Relaxed structures from a DFT study of As on Ga's site at the Ga core of the perfect 60° dislocation in GaAs (F-43m)

They can include metastable forms and reference structures, such as a clean host or a free molecule. Learned potentials proposed many of the starting structures, and made any amorphous part.

The defect in the dipole's cell (As289Ga287), relaxed in r2SCAN:
576
Lattice="18.9511 -19.7375 -0.8986 22.6495 19.7375 0.508 0 0 16.0337" pbc="T T T"
As 24.788 -0.435 -0.201
Ga 27.023 0.44 -0.23
As 23.009 -3.711 0.017
Ga 18.335 -2.881 0.002
Ga 25.312 -2.866 0.023
Ga 23.177 -6.172 0.143
As 16.1 -3.757 0.087
As 20.658 -16.856 0.203
Ga 23.037 -16.022 0.203
As 23.194 -13.555 0.234
As 25.608 -10.271 0.232
Ga 20.927 -9.451 0.222
As 20.871 -6.993 0.164
As 27.953 -6.914 0.21
Ga 16.266 -6.197 0.223
As 30.319 -3.423 0.187
Ga 16.154 -16.025 0.254
As 16.28 -13.577 0.318
Ga 25.558 -12.762 0.252
Ga 18.585 -12.736 0.261
As 18.623 -10.284 0.264
Ga 27.953 -9.434 0.273
Ga 30.293 -5.982 0.275
Ga 14.067 -9.484 0.382
As 14.011 -7.062 0.388
Ga 11.647 -3.021 0.415
As 11.141 -0.646 0.385
As 11.783 -10.293 0.509
Ga 32.84 -2.752 0.485
Ga 9.474 -6.371 0.619
As 40.455 -0.438 0.649
As 33.584 -0.299 0.645
As 7.161 -7.049 0.725
As 9.472 -3.988 0.742
Ga 35.995 0.464 0.669
As 36.493 2.877 0.804
Ga 5.174 -2.856 0.873
Ga 30.136 0.906 0.891
Ga 32.094 3.963 0.943
Ga 34.439 7.04 0.947
Ga 1.221 0.446 1.039
As 5.717 -0.44 1.069
Ga 8.142 0.33 1.065
As 8.827 2.744 1.138
As 32.128 6.352 1.061
Ga 29.809 10.281 1.167
As 29.83 3.255 1.281
Ga 11.36 3.45 1.268
As 11.316 6.003 1.253
Ga 13.651 6.924 1.331
Ga 27.54 7.105 1.276
As 13.656 9.447 1.276
As 27.511 9.519 1.277
Ga 16.001 10.27 1.347
As 16.064 12.76 1.345
Ga 25.33 13.593 1.342
Ga 25.444 3.74 1.424
As 18.403 6.153 1.415
As 25.303 6.189 1.372
Ga 20.71 6.982 1.414
As 20.667 9.445 1.38
Ga 22.972 10.282 1.358
As 23.027 12.739 1.379
Ga 18.425 13.553 1.391
As 18.628 16.019 1.443
As 25.505 16.045 1.416
As 14.447 -0.546 1.548
As 16.252 2.834 1.471
As 23.206 2.862 1.53
Ga 18.554 3.686 1.505
Ga 21.006 16.864 1.457
Ga 16.675 0.385 1.676
As 21.354 -0.441 1.768
Ga 23.607 0.422 1.766
As 28.294 -0.313 1.855
As 19.516 -3.72 2.028
Ga 21.791 -2.882 1.992
As 26.599 -3.646 2.07
Ga 14.933 -2.932 2.073
Ga 28.926 -2.718 2.106
As 17.217 -16.879 2.248
Ga 19.553 -16.017 2.215
Ga 22.045 -12.73 2.238
As 22.094 -10.266 2.228
Ga 24.424 -9.449 2.225
As 17.415 -7.022 2.227
As 24.387 -6.974 2.163
Ga 19.694 -6.175 2.16
Ga 26.711 -6.124 2.188
As 19.714 -13.56 2.258
Ga 15.165 -12.752 2.337
As 29.117 -10.316 2.295
Ga 17.475 -9.469 2.273
As 31.47 -6.885 2.306
As 15.188 -10.313 2.371
Ga 12.87 -6.268 2.41
Ga 33.848 -6.129 2.44
As 12.751 -3.856 2.398
Ga 10.636 -9.524 2.536
As 34.012 -3.64 2.477
Ga 36.457 -2.869 2.549
As 10.613 -7.126 2.596
As 32.378 0.729 2.576
As 37.016 -0.441 2.656
Ga 39.393 0.424 2.661
Ga 6.074 -6.208 2.755
Ga 8.464 -3.095 2.789
Ga 35.478 3.741 2.831
As 6.162 -3.776 2.852
As 33.13 3.055 2.93
As 35.51 6.174 2.931
As 2.285 -0.413 3.039
As 9.056 -0.729 3.091
Ga 4.662 0.438 3.073
As 5.213 2.865 3.104
Ga 7.66 3.622 3.137
Ga 30.976 7.112 3.088
As 30.963 9.514 3.147
As 7.763 6.114 3.162
Ga 10.141 6.892 3.236
As 12.67 2.704 3.312
Ga 28.704 3.967 3.284
As 28.685 6.364 3.28
Ga 12.485 10.32 3.259
Ga 26.385 10.32 3.298
As 26.422 12.752 3.334
Ga 13.15 0.233 3.431
Ga 14.989 3.636 3.431
As 14.878 6.123 3.36
As 21.877 6.161 3.428
Ga 17.206 6.966 3.405
Ga 24.155 7.007 3.379
As 17.178 9.445 3.362
As 24.109 9.458 3.357
Ga 19.508 10.262 3.384
As 19.573 12.728 3.393
Ga 21.903 13.563 3.393
Ga 24.439 16.892 3.436
As 19.763 2.858 3.537
As 26.564 2.934 3.465
Ga 22.037 3.705 3.515
As 22.103 16.022 3.451
As 17.895 -0.448 3.73
Ga 20.153 0.41 3.73
As 24.826 -0.417 3.807
Ga 27.047 0.529 3.755
As 23.015 -3.703 4.027
Ga 18.334 -2.882 4.011
Ga 25.318 -2.855 4.029
As 16.099 -3.759 4.095
As 20.656 -16.856 4.212
Ga 23.036 -16.022 4.212
As 23.193 -13.555 4.242
As 25.607 -10.272 4.24
Ga 20.927 -9.45 4.229
As 20.873 -6.99 4.172
As 27.953 -6.916 4.215
Ga 16.265 -6.199 4.231
Ga 23.18 -6.166 4.151
As 30.31 -3.429 4.183
Ga 16.137 -16.027 4.262
As 16.274 -13.578 4.328
Ga 25.558 -12.763 4.26
Ga 18.581 -12.737 4.267
As 18.622 -10.284 4.273
Ga 27.953 -9.435 4.28
Ga 30.293 -5.988 4.277
Ga 14.064 -9.489 4.39
As 14.009 -7.066 4.396
Ga 11.647 -3.022 4.424
Ga 32.826 -2.745 4.44
As 11.143 -0.647 4.394
As 11.78 -10.301 4.514
Ga 9.474 -6.371 4.628
As 33.489 -0.281 4.585
Ga 35.946 0.468 4.638
As 7.162 -7.051 4.735
As 40.448 -0.438 4.658
As 9.472 -3.989 4.752
As 36.468 2.876 4.836
Ga 5.176 -2.857 4.882
Ga 1.218 0.446 5.049
Ga 32.096 3.938 5.038
Ga 34.437 7.029 4.963
As 5.722 -0.441 5.077
Ga 8.145 0.33 5.073
As 8.829 2.744 5.146
As 32.128 6.333 5.052
As 29.859 3.131 5.227
Ga 29.811 10.278 5.178
Ga 11.361 3.45 5.277
As 11.317 6.003 5.261
Ga 13.652 6.924 5.339
Ga 27.541 7.108 5.3
As 13.656 9.447 5.284
As 27.511 9.521 5.294
As 16.063 12.764 5.349
As 18.403 6.152 5.425
As 25.302 6.197 5.389
Ga 20.709 6.981 5.427
As 20.668 9.443 5.39
Ga 16 10.272 5.356
Ga 22.972 10.28 5.369
As 23.028 12.737 5.388
Ga 18.425 13.555 5.396
Ga 25.331 13.592 5.355
As 18.625 16.02 5.449
As 25.508 16.043 5.426
As 16.252 2.834 5.48
As 23.198 2.864 5.544
Ga 18.554 3.685 5.515
Ga 25.428 3.752 5.463
Ga 21.003 16.863 5.463
As 14.446 -0.546 5.558
Ga 16.674 0.384 5.686
As 21.36 -0.439 5.776
As 28.249 -0.361 5.816
Ga 23.616 0.424 5.765
As 19.519 -3.717 6.037
Ga 21.794 -2.879 6.002
As 26.601 -3.654 6.077
Ga 14.932 -2.933 6.082
Ga 28.945 -2.766 6.138
Ga 30.232 0.904 6.058
Ga 19.543 -16.018 6.221
Ga 22.041 -12.731 6.246
As 22.092 -10.266 6.236
Ga 24.423 -9.45 6.233
As 17.419 -7.015 6.235
As 24.387 -6.974 6.171
Ga 19.697 -6.171 6.169
Ga 26.713 -6.132 6.197
As 17.202 -16.88 6.255
As 19.709 -13.561 6.265
As 29.118 -10.314 6.303
Ga 17.482 -9.46 6.283
As 31.472 -6.879 6.311
Ga 15.179 -12.73 6.35
As 15.197 -10.297 6.38
Ga 12.869 -6.271 6.418
Ga 33.845 -6.101 6.434
As 12.751 -3.858 6.406
Ga 10.636 -9.53 6.545
As 34.001 -3.598 6.467
As 10.613 -7.131 6.603
Ga 36.448 -2.859 6.551
As 36.959 -0.428 6.65
Ga 39.358 0.426 6.657
Ga 32.547 0.736 6.714
Ga 6.074 -6.21 6.765
Ga 8.463 -3.096 6.799
As 6.161 -3.778 6.862
Ga 35.459 3.791 6.866
As 35.537 6.21 6.948
As 2.293 -0.414 7.041
As 33.172 3.076 6.989
As 9.053 -0.729 7.101
Ga 4.667 0.438 7.078
As 5.215 2.866 7.111
Ga 7.661 3.623 7.144
Ga 30.992 7.094 7.099
As 7.764 6.115 7.17
Ga 10.142 6.893 7.244
As 30.965 9.5 7.152
As 12.669 2.704 7.32
Ga 28.752 3.913 7.269
As 28.707 6.319 7.273
Ga 12.487 10.324 7.266
Ga 26.387 10.314 7.316
As 26.422 12.749 7.347
Ga 13.147 0.232 7.439
Ga 14.988 3.635 7.44
As 14.877 6.123 7.368
As 21.878 6.161 7.44
Ga 17.204 6.965 7.413
Ga 24.155 7.01 7.397
As 17.178 9.444 7.368
As 24.108 9.46 7.371
Ga 19.507 10.262 7.391
As 19.572 12.728 7.398
Ga 21.901 13.563 7.4
Ga 24.439 16.894 7.442
As 19.763 2.859 7.549
As 26.589 2.916 7.471
Ga 22.036 3.704 7.533
As 22.104 16.021 7.456
As 17.899 -0.446 7.739
Ga 20.159 0.411 7.739
As 24.822 -0.431 7.815
Ga 27.043 0.502 7.779
As 23.016 -3.706 8.035
Ga 18.335 -2.88 8.019
Ga 25.322 -2.867 8.043
As 16.1 -3.756 8.104
As 20.654 -16.855 8.216
Ga 23.034 -16.021 8.217
As 23.193 -13.555 8.249
As 25.608 -10.271 8.248
Ga 20.928 -9.45 8.238
As 20.873 -6.99 8.181
As 27.956 -6.916 8.225
Ga 16.266 -6.196 8.24
Ga 23.18 -6.169 8.161
As 30.335 -3.432 8.207
Ga 16.125 -16.033 8.275
As 16.276 -13.581 8.338
Ga 25.557 -12.762 8.267
Ga 18.581 -12.738 8.278
As 18.623 -10.284 8.281
Ga 27.954 -9.436 8.289
Ga 30.298 -5.988 8.289
Ga 14.066 -9.484 8.401
As 14.01 -7.062 8.405
Ga 11.646 -3.024 8.431
As 11.141 -0.65 8.403
As 11.782 -10.294 8.527
Ga 32.872 -2.736 8.484
Ga 9.473 -6.376 8.636
As 40.454 -0.438 8.64
As 7.162 -7.06 8.741
As 33.517 -0.318 8.667
Ga 35.927 0.447 8.677
As 9.472 -3.993 8.759
As 36.461 2.869 8.846
Ga 5.174 -2.856 8.891
Ga 1.22 0.447 9.043
Ga 32.128 3.953 9.041
Ga 34.437 7.037 8.978
As 5.717 -0.44 9.087
Ga 8.142 0.33 9.083
As 32.128 6.344 9.082
As 8.828 2.744 9.155
As 29.897 3.101 9.246
Ga 29.813 10.268 9.183
Ga 11.36 3.451 9.285
As 11.316 6.004 9.269
Ga 13.651 6.926 9.347
Ga 27.564 7.063 9.306
As 13.655 9.449 9.292
As 27.52 9.488 9.297
As 16.06 12.77 9.345
As 18.401 6.155 9.434
As 25.311 6.185 9.395
Ga 20.707 6.984 9.436
As 20.664 9.446 9.399
Ga 15.998 10.277 9.356
Ga 22.968 10.283 9.379
As 23.025 12.741 9.398
Ga 18.422 13.558 9.4
Ga 25.327 13.599 9.362
As 18.626 16.022 9.446
As 25.504 16.048 9.434
As 16.251 2.835 9.489
Ga 18.552 3.688 9.525
Ga 25.453 3.738 9.479
Ga 21.003 16.865 9.465
As 14.446 -0.545 9.565
As 23.215 2.86 9.552
Ga 16.674 0.385 9.693
As 21.367 -0.439 9.784
As 28.282 -0.356 9.83
Ga 23.626 0.42 9.782
As 19.519 -3.716 10.045
Ga 21.795 -2.88 10.01
As 26.606 -3.654 10.09
Ga 14.932 -2.932 10.09
Ga 28.952 -2.766 10.147
Ga 30.293 0.877 10.123
Ga 19.548 -16.016 10.229
As 22.094 -10.265 10.244
Ga 24.425 -9.449 10.242
As 17.42 -7.014 10.244
As 24.389 -6.974 10.18
Ga 19.698 -6.17 10.177
Ga 26.716 -6.132 10.207
As 17.215 -16.878 10.26
As 19.715 -13.56 10.273
Ga 22.045 -12.73 10.254
As 29.117 -10.315 10.312
Ga 17.483 -9.459 10.291
As 31.474 -6.884 10.323
Ga 15.179 -12.73 10.358
As 15.198 -10.297 10.389
Ga 12.869 -6.269 10.427
Ga 33.854 -6.13 10.449
As 12.75 -3.856 10.415
As 34.03 -3.652 10.479
Ga 10.635 -9.527 10.555
As 10.612 -7.128 10.613
Ga 36.466 -2.866 10.559
As 37.045 -0.444 10.632
Ga 39.404 0.424 10.653
Ga 6.075 -6.211 10.769
Ga 8.464 -3.097 10.806
Ga 32.617 0.712 10.759
As 6.161 -3.779 10.868
Ga 35.456 3.787 10.875
As 33.17 3.076 11.01
As 35.538 6.208 10.958
As 9.054 -0.73 11.109
As 2.277 -0.409 11.05
Ga 4.657 0.439 11.087
As 5.211 2.866 11.118
Ga 30.988 7.103 11.117
Ga 7.659 3.622 11.152
As 7.762 6.114 11.178
As 30.962 9.506 11.166
As 12.669 2.705 11.329
Ga 28.796 3.858 11.325
As 28.721 6.28 11.29
Ga 10.14 6.892 11.252
Ga 12.485 10.322 11.276
Ga 26.387 10.316 11.305
As 26.422 12.75 11.346
Ga 13.149 0.233 11.448
Ga 14.987 3.637 11.448
As 14.876 6.125 11.377
As 21.879 6.16 11.444
Ga 17.202 6.973 11.421
Ga 24.159 7.004 11.401
As 17.173 9.454 11.376
As 24.11 9.456 11.374
Ga 19.504 10.268 11.4
As 19.566 12.735 11.407
Ga 21.896 13.569 11.408
As 26.607 2.903 11.486
Ga 22.043 3.703 11.537
As 22.097 16.027 11.466
Ga 24.433 16.897 11.451
As 19.767 2.859 11.554
As 17.897 -0.446 11.744
Ga 20.156 0.411 11.743
As 24.838 -0.429 11.827
Ga 27.072 0.488 11.805
As 23.015 -3.707 12.043
Ga 18.335 -2.881 12.027
As 16.099 -3.756 12.112
Ga 25.321 -2.867 12.053
As 20.656 -16.855 12.225
Ga 23.035 -16.022 12.227
Ga 20.929 -9.45 12.246
As 20.873 -6.991 12.189
As 27.958 -6.915 12.235
Ga 16.265 -6.196 12.247
Ga 23.18 -6.169 12.169
As 30.346 -3.426 12.215
Ga 16.136 -16.03 12.28
As 16.283 -13.579 12.344
As 23.194 -13.555 12.258
Ga 25.558 -12.762 12.276
Ga 18.586 -12.737 12.285
As 18.625 -10.283 12.289
As 25.608 -10.272 12.257
Ga 27.954 -9.434 12.298
Ga 30.3 -5.98 12.297
Ga 14.064 -9.485 12.408
As 14.01 -7.063 12.413
Ga 11.647 -3.022 12.44
As 11.141 -0.647 12.411
As 11.781 -10.297 12.535
Ga 32.903 -2.762 12.476
Ga 9.474 -6.372 12.645
As 33.686 -0.386 12.621
Ga 36.032 0.434 12.647
As 40.445 -0.433 12.668
As 7.162 -7.052 12.75
As 9.472 -3.989 12.768
As 36.481 2.869 12.847
Ga 5.173 -2.857 12.897
Ga 32.092 3.94 13.049
Ga 34.43 7.033 12.983
As 5.715 -0.44 13.092
Ga 8.141 0.33 13.089
Ga 1.213 0.448 13.063
As 32.121 6.335 13.095
As 8.826 2.744 13.162
Ga 29.81 10.277 13.192
As 29.892 3.031 13.334
Ga 11.36 3.451 13.293
As 11.316 6.004 13.278
Ga 27.55 7.092 13.284
As 13.655 9.45 13.303
As 27.514 9.509 13.291
As 18.402 6.155 13.439
As 25.311 6.18 13.399
Ga 13.65 6.926 13.357
Ga 20.709 6.983 13.441
As 20.666 9.446 13.404
Ga 15.998 10.278 13.375
Ga 22.97 10.283 13.382
As 23.025 12.741 13.403
As 16.058 12.77 13.372
Ga 18.42 13.558 13.415
Ga 25.329 13.595 13.366
As 25.503 16.046 13.439
As 16.252 2.835 13.496
Ga 18.554 3.688 13.529
Ga 25.462 3.729 13.489
As 18.624 16.023 13.467
Ga 21.001 16.868 13.481
As 14.447 -0.545 13.574
As 23.216 2.862 13.557
Ga 16.675 0.386 13.701
As 21.36 -0.44 13.786
Ga 23.616 0.422 13.779
As 28.291 -0.355 13.858
Ga 21.793 -2.881 14.017
As 19.518 -3.717 14.053
As 26.599 -3.661 14.098
Ga 14.933 -2.931 14.098
Ga 28.937 -2.75 14.137
Ga 19.552 -16.018 14.239
As 24.385 -6.979 14.189
Ga 19.697 -6.171 14.185
Ga 26.709 -6.135 14.214
As 17.218 -16.88 14.269
As 19.714 -13.561 14.283
Ga 22.044 -12.731 14.264
As 22.093 -10.268 14.253
As 29.118 -10.313 14.321
Ga 17.483 -9.459 14.298
Ga 24.422 -9.452 14.25
As 17.419 -7.014 14.252
As 31.472 -6.878 14.334
Ga 15.184 -12.729 14.361
As 15.199 -10.296 14.396
Ga 12.871 -6.267 14.435
As 12.751 -3.855 14.424
Ga 30.336 0.789 14.351
Ga 33.848 -6.115 14.476
As 34.015 -3.62 14.52
Ga 10.637 -9.522 14.561
As 10.614 -7.125 14.622
Ga 36.46 -2.863 14.579
Ga 32.687 0.663 14.577
As 37.011 -0.438 14.682
Ga 39.387 0.424 14.689
Ga 6.073 -6.208 14.778
Ga 8.463 -3.095 14.814
As 6.16 -3.776 14.877
Ga 35.458 3.791 14.866
As 33.185 3.042 14.984
As 35.544 6.21 14.959
As 9.053 -0.728 15.117
As 2.284 -0.412 15.061
Ga 4.661 0.438 15.096
As 5.213 2.866 15.128
Ga 30.979 7.115 15.116
Ga 7.659 3.622 15.161
As 7.763 6.115 15.187
As 30.965 9.517 15.175
As 12.669 2.705 15.337
Ga 28.76 3.973 15.269
As 28.687 6.366 15.285
Ga 10.141 6.893 15.261
Ga 12.486 10.325 15.286
Ga 26.387 10.314 15.314
As 14.877 6.124 15.385
Ga 17.205 6.967 15.429
Ga 24.159 7.008 15.401
As 17.178 9.446 15.386
As 24.108 9.458 15.38
Ga 19.507 10.264 15.408
As 19.57 12.731 15.416
As 26.422 12.749 15.354
Ga 21.9 13.566 15.417
Ga 13.149 0.233 15.456
As 26.62 2.893 15.491
Ga 14.989 3.636 15.456
Ga 22.038 3.702 15.54
As 21.88 6.16 15.451
As 22.101 16.025 15.475
Ga 24.437 16.894 15.46
As 19.763 2.859 15.56
As 17.898 -0.446 15.753
Ga 20.158 0.411 15.751
